Computed values

According to hybrid DFT (HSE06), a (010)-oriented Ag<sub>2</sub>CuAl<sub>4</sub> surface in Imm2 (film thickness 7.7 Å) (remark: doubtful: the cells may differ in a second way, such as a distortion that only some of them made, so their differences needn't come from the stated change) has a density of states within about 0.2 eV of the Fermi energy of 0.308 states/eV per atom.
At the DFT (r2SCAN) level, a (10-10)-oriented YbPdPb surface in P-62m (film thickness 20.3 Å) (remark: doubtful) shows a density of states within about 0.2 eV of the Fermi energy of 3.375 states/eV per atom.
At the DFT-LDA level, a (100)-oriented U<sub>2</sub>Co<sub>2</sub>In surface in P4/mbm (film thickness 7.3 Å) shows a density of states within about 0.2 eV of the Fermi energy of 2.245 states/eV per atom, a spin polarization near the Fermi level of 38.96 % and a maximum atom-resolved spin moment of 1.718 Bohr magnetons.
At the optB86b-vdW level, Zr<sub>4</sub>AuAg in P4/mmm shows a density of states within about 0.2 eV of the Fermi energy of 0.614 states/eV per atom.
According to r2SCAN+SOC, a (100)-oriented PdAg<sub>3</sub> surface in Pmmn (film thickness 9.3 Å) has a density of states within about 0.2 eV of the Fermi energy of 0.304 states/eV per atom.
According to hybrid DFT (HSE06), a slab cut parallel to the (001) plane of PtCu<sub>2</sub> (approximately 11 Å thick, with Ag on the outermost Cu sites) (remark: doubtful) has a density of states within about 0.2 eV of the Fermi energy of 0.313 states/eV per atom.
At the DFT (r2SCAN) level, the (10-10) surface of TiCu3Al2 in P63/mmc (7.1 Å film) shows a density of states within about 0.2 eV of the Fermi energy of 0.623 states/eV per atom.
According to DFT (PBEsol), a (100)-oriented Mo<sub>3</sub>CoNi<sub>2</sub>Si<sub>3</sub> surface in Imm2 (film thickness 5.5 Å) has a density of states within about 0.2 eV of the Fermi energy of 1.018 states/eV per atom.
According to DFT (r2SCAN), a (110)-oriented Pd<sub>8</sub>Cu surface in I4/mmm (film thickness 11.5 Å) has a density of states within about 0.2 eV of the Fermi energy of 1.506 states/eV per atom.
According to r2SCAN+SOC, the (100) surface of BaIrGe in P4/nmm (6.3 Å film) has a density of states within about 0.2 eV of the Fermi energy of 0.465 states/eV per atom.
At the N12 level, a (0001)-oriented Y<sub>2</sub>Pt<sub>6</sub>P surface in R-3m (film thickness 22.7 Å) shows a density of states within about 0.2 eV of the Fermi energy of 0.310 states/eV per atom.
At the DFT (PBEsol) level, a (100)-oriented TaCo<sub>2</sub>Ni surface in I-4m2 (film thickness 7.2 Å) shows a density of states within about 0.2 eV of the Fermi energy of 1.185 states/eV per atom, a spin polarization near the Fermi level of -33.94 % and a maximum atom-resolved spin moment of 1.524 Bohr magnetons.